DFT results

hydroxylated monoclinic HfO2(-111), with 2.3 terminal OH, 2.3 bridging OH and 2.3 H2O per nm², etch step *Hf + *OH + HF(g) + H2O(g) → *Hf-F + H2O(g) + H2O(g) (HF turning OH into H2O, with H2O as the proton's relay), 1.31 nm² cell | RPBE//r²SCAN+rVV10 (remark: not checked against measurements; a better way to the gas may need less; no saddle was found; the barrier from the intact adsorbed state is unknown) | overall barrier (largest rise from any state to a later one, desorption included) 0.73 eV
migration of the Cl atom from a deeper site toward the Si-terminated (111) surface of NiSi$_2$, chlorine at 2.0 atoms per nm², moving from its lowest energy minimum at depths of 2.58 to 5.16 Å to its lowest at depths up to 2.58 Å | BEEF-vdW on rescaled rev-vdW-DF2 geometries (remark: not checked against measurements; a whole plane shifted sideways, so it may depend on the slab's size) | overall barrier (without zero-point energy) 0.29 eV
inward diffusion of H at the Rh(111) surface, the most weakly bound atom of an adsorbed layer of 10.6 H atoms/nm² (6 per cell), with the others left on the surface, from its most stable site on the surface to that up to 2.15 Å deep | RPBE on rescaled rev-vdW-DF2 geometries (remark: not checked against measurements) | overall barrier (without zero-point energy) 0.73 eV
Cl-covered Si(001)-2×1 with rebonded SB steps, reaction Si2H6(g) + Cl* → SiH3* + SiH3Cl(g) (exchange with a surface group; the two bonds swap partners) at a surface Si atom that is rebonded to a step, 4.73 nm² cell | HSE06-D3(BJ)//r²SCAN+rVV10 (remark: not checked against measurements; includes a rearrangement after desorption) | overall barrier (largest rise from any state to a later one, desorption included) 2.25 eV
Mo(110) with its terrace covered by 0.9 F per nm², etch step *Mo + *F → MoF(g) (the Mo is an adatom, and takes F from the terrace), 1.12 nm² surface cell | rev-vdW-DF2//r²SCAN+rVV10 (remark: not checked against measurements; a higher saddle may lie on the way; the open-shell product is less sure) | overall barrier (largest rise from any state to a later one, desorption included) 5.55 eV
migration of the C atom from a deeper site toward the Si-terminated (011) surface of IrSi, axes b < a < c, 1.3 C atoms/nm², from its most stable site 2.15 to 4.3 Å deep to that up to 2.15 Å deep | BEEF-vdW on rescaled rev-vdW-DF2 geometries (remark: not checked against measurements; a whole plane shifted sideways, so it may depend on the slab's size) | overall barrier (without zero-point energy) 1.43 eV
α-AlF$_3$(01-12) plus one AlF$_3$ unit, ligand transfer F* + SiCl4 → Cl* + SiFCl3, which hands Cl to the added Al atom (originally bonded to 5 F), 1.92 nm² surface cell | HSE06-D3(BJ)//r²SCAN+rVV10 (remark: r2SCAN+rVV10 missed its lab check on barriers; a higher saddle may lie on the way; the barrier may be largely the molecule's release from another site; the product has a lower form) | overall barrier (largest rise from any state to a later one, desorption included) 1.36 eV
Ir(111) with its terrace covered by 8.8 F per nm², etch step *IrF4 + *F → IrF5(g) (the Ir is an adatom, and takes F from the terrace), 1.02 nm² surface cell | r²SCAN+rVV10 (remark: not checked against measurements; its electronic state is in doubt; the open-shell product is less sure) | overall barrier (largest rise from any state to a later one, desorption included) 4.09 eV
inward diffusion of B at the Ru/Si-terminated CsCl-type RuSi(110) surface, 1.4 × 10¹⁴ B atoms/cm², migration from the most favorable site no deeper than 2.15 Å to the most favorable one 2.15–4.3 Å deep | BEEF-vdW on rescaled rev-vdW-DF2 geometries (remark: not checked against measurements; a host atom moved far off its site) | overall barrier (without zero-point energy) 2.77 eV
upward diffusion of subsurface hydrogen at the Al/Sc-terminated (111) facet of Al$_3$Sc, 1.1 H atoms/nm², from the most stable subsurface site within 2.15 Å of the surface to the most stable surface site | RPBE on rescaled rev-vdW-DF2 geometries (remark: not checked against measurements) | overall barrier (without zero-point energy) 0.02 eV
inward diffusion of C at the Si-terminated CoSi2(111) surface, 2.0 C atoms/nm², from its most stable site on the surface to that up to 2.58 Å deep | BEEF-vdW on rescaled rev-vdW-DF2 geometries (remark: not checked against measurements; the thin clean slab is slightly more stable with its upper planes slid) | overall barrier (without zero-point energy) 0.08 eV
H out-diffusion at the Ru(0001) surface, least tightly bound of 6 adsorbed H per cell (10.5 per nm²), returning to its most stable surface site from its most stable site up to 2.15 Å below, with the others kept on the surface | rev-vdW-DF2 (remark: not checked against measurements; the saddle leads to a state with another adatom moved) | overall barrier (without zero-point energy) 0.06 eV